Simulation summary

- dichromium nitride (Cr2N) (space group I41/amd, No. 141): WC (remark: doubtful: it includes the strain energy of another functional's geometry) relative total energy (P-31m phase taken as zero) 80.74 meV/atom